Calculated properties

[diffusion Monte Carlo on cohesion (with LDA's fixed nodes)] As1 B3 P2 [Imm2, #44]: cohesive energy by diffusion Monte Carlo = 5.02 eV per atom
[r2SCAN+rVV10] C1 O2 Ti2 [P-3m1, #164]: calculated least direct gap = 0.81 eV
[DFT (r2SCAN)] Co9 Ta2 Ti1(20-21) [P-3m1, #164]: surface energy = 2.5 J/m2
[DFT (r2SCAN)] N3 Zn5 [P-3m1, #164]: volume = 13 Å³/atom
[DFT (r2SCAN)] LaMoN3 [P4mm]: volume = 14 Å³/atom
[DFT (r2SCAN)] Cs4 S5 V1 [C2/m, #12]: density = 3.34 g/cm³, energy above competing phases = 29 meV/atom, cohesive energy = 3.56 eV/atom
[DFT (r2SCAN)] Na4 O4 Pb1(221) [Cmcm, #63]: surface energy = 0.6 J/m2
[r2SCAN+rVV10] Ni3 P3 V1 [C2/m, #12]: formation energy = -0.6 eV/atom